crystal & symmetry & system & theory & remark & ionization potential [eV] \\
\hline
(0 1 0) In2GaSb3 surface & Imm2, No. 44 & film 6.9 angstroms in thickness & PBE & - & 4.49 \\
ordered InSe0.5S0.5 & R3m, No. 160 & isolated sheet, N = 2 layers & LDA & doubtful & 5.90 \\
(11-20) Ga2Al2C3 surface & R-3m, No. 166 & film 6.7 angstroms in thickness & PBE & - & 4.76 \\
(11-20) HCdOCl surface & P63mc, No. 186 & film 5.5 angstroms in thickness & HSE06@PBE & - & 8.49 \\